{"compound": "germanium interstitial in amorphous TaB2", "system": "relaxed from the largest voids, mean over sites", "method": "PBEsol on r2SCAN geometries", "remark": "the same calculation in r2SCAN missed its lab check; a learned potential made the glass; other atoms move most in some hops; single hops understate the barrier to diffusion", "single-hop diffusion barrier, easiest hop [eV]": 2.38, "solution energy at the saddle point of the lowest-barrier hop, relative to bulk Ge [eV]": 3.87}
{"compound": "antimony interstitial in amorphous Ti47N33O20", "system": "relaxed from the largest voids, mean over sites", "method": "PBEsol on r2SCAN geometries", "remark": "the same calculation in r2SCAN missed its lab check; a learned potential made the glass; other atoms move most in some hops; the glass settled further at some sites; single hops understate the barrier to diffusion", "single-hop diffusion barrier, easiest hop [eV]": 2.43, "solution energy at the saddle point of the lowest-barrier hop, relative to bulk Sb [eV]": 2.74}
{"compound": "an extra La atom in amorphous W4N", "system": "relaxed from the largest voids, mean over sites", "method": "PBEsol on r2SCAN geometries", "remark": "the same calculation in r2SCAN missed its lab check; a learned potential made the glass; other atoms move most in some hops; single hops understate the barrier to diffusion", "single-hop diffusion barrier, easiest hop [eV]": 3.08, "solution energy at the saddle point of the lowest-barrier hop, relative to bulk La [eV]": 5.56}